Simulation summary

We ran r²SCAN on YIr5 in P6/mmm and found that its near-Fermi-level density of states (DOS, window half-width ≈ 0.4 eV) is 1.177 states/eV per atom.
When In6Al7 in R-3m is calculated with HSE12s, the near-Fermi-level density of states (DOS, window half-width ≈ 0.4 eV) is 0.354 states/eV per atom.
When a neutral Al monovacancy in Rh7Al in Fm-3m (32-atom cell) is calculated with GGA-PBEsol, the near-Fermi-level density of states (DOS, window half-width ≈ 0.4 eV) is 1.060 states/eV per atom.
When a neutral In monovacancy in La2Sc2In2O in I4/mmm (35-atom cell) is calculated with r²SCAN, the near-Fermi-level density of states (DOS, window half-width ≈ 0.4 eV) is 0.736 states/eV per atom.
When a neutral Ir-on-Ta antisite in LaTa2Ir2 in I4/mmm (25-atom cell) is calculated with r²SCAN, the near-Fermi-level density of states (DOS, window half-width ≈ 0.4 eV) is 0.661 states/eV per atom.
We ran HSE12+SOC on Mo substituting for Ti (site 3 of 3) in Ti3W3Al2C4 in P3m1 (16.7% Mo) and found that its near-Fermi-level density of states (DOS, window half-width ≈ 0.4 eV) is 0.353 states/eV per atom.
When neutral antisite Ge on the Si sublattice in La2Ru2GeSi in P4mm (24-atom cell) is calculated with r²SCAN, the near-Fermi-level density of states (DOS, window half-width ≈ 0.4 eV) is 0.657 states/eV per atom.
We ran HSE on F substituting for O (site 2 of 3) in EuAl3B4O12 in R32 (1 in 24) (remark: doubtful: the cell's symmetry or starting geometry may have kept it from a lower structure) and found that its near-Fermi-level density of states (DOS, window half-width ≈ 0.4 eV) is 0.070 states/eV per atom, its degree of spin polarisation around EF is 100 % and its largest local magnetic moment (spin contribution) is 6.404 Bohr magnetons.
When In4AlPSb4 in R3m is calculated with r2SCAN+rVV10, the near-Fermi-level density of states (DOS, window half-width ≈ 0.4 eV) is 0.042 states/eV per atom.
When an Ag-on-Ge substitution (site 2 of 2) in Pd2Ge in P31m (1 in 9) is calculated with GGA-PBEsol, the near-Fermi-level density of states (DOS, window half-width ≈ 0.4 eV) is 0.329 states/eV per atom.
When a neutral S monovacancy (site 2 of 3) in Ba2VS4 in P21/m (28-atom cell) is calculated with r²SCAN, the near-Fermi-level density of states (DOS, window half-width ≈ 0.4 eV) is 0.286 states/eV per atom, the degree of spin polarisation around EF is 99.54 %, the total spin moment ms of the cell is 6 Bohr magnetons and the largest local magnetic moment (spin contribution) is 1.584 Bohr magnetons.
When a Ti-on-vanadium substitution in VIr2Co in P4/mmm (1 in 8) is calculated with HSE12s, the near-Fermi-level density of states (DOS, window half-width ≈ 0.4 eV) is 0.355 states/eV per atom.
We ran r2SCAN+D3(BJ)-ATM on a neutral In vacancy in Zr4InSiC2 in P-6m2 (32-atom cell) and found that its near-Fermi-level density of states (DOS, window half-width ≈ 0.4 eV) is 0.414 states/eV per atom.
We ran BLYP on a Si-on-Al substitution in Ca4Zn2Al in R-3m (1 in 4) and found that its near-Fermi-level density of states (DOS, window half-width ≈ 0.4 eV) is 0.696 states/eV per atom.
We ran r2SCAN+SOC on a neutral Ta monovacancy (3-fold site) in TaNbC2 in P31m (36-atom cell) and found that its near-Fermi-level density of states (DOS, window half-width ≈ 0.4 eV) is 0.389 states/eV per atom.
When a Sn-on-Au substitution in CuAuO2 in I4122 (1 in 8) is calculated with GGA-PBEsol, the near-Fermi-level density of states (DOS, window half-width ≈ 0.4 eV) is 0.466 states/eV per atom.
When a W-on-Ir substitution in A15 Cr3Ir (1 in 8) is calculated with HSE, the near-Fermi-level density of states (DOS, window half-width ≈ 0.4 eV) is 0.869 states/eV per atom.
When a neutral native Ti interstitial in Ti8N3O in C2/m (36-atom cell) is calculated with HSE, the near-Fermi-level density of states (DOS, window half-width ≈ 0.4 eV) is 0.399 states/eV per atom.
We ran r2SCAN+SOC on a neutral Br monovacancy in a sheet of AgBrCl (36-atom cell) and found that its near-Fermi-level density of states (DOS, window half-width ≈ 0.4 eV) is 0.749 states/eV per atom.
When MnIr2Co in P4/mmm is calculated with GGA-PBEsol, the near-Fermi-level density of states (DOS, window half-width ≈ 0.4 eV) is 1.079 states/eV per atom, the degree of spin polarisation around EF is 41.25 % and the largest local magnetic moment (spin contribution) is 2.409 Bohr magnetons.
When NbVW2 in F-43m is calculated with HISS, the near-Fermi-level density of states (DOS, window half-width ≈ 0.4 eV) is 0.733 states/eV per atom.
When LaIr2B2N in I4/mmm is calculated with BEEF-vdW, the near-Fermi-level density of states (DOS, window half-width ≈ 0.4 eV) is 0.193 states/eV per atom.
When a neutral Zn monovacancy in SrCa2ZnN in P4/mmm (30-atom cell) is calculated with GGA-PBEsol, the near-Fermi-level density of states (DOS, window half-width ≈ 0.4 eV) is 0.702 states/eV per atom.
We ran TPSS on hR24-tungsten triboride in R-3m and found that its near-Fermi-level density of states (DOS, window half-width ≈ 0.4 eV) is 0.104 states/eV per atom.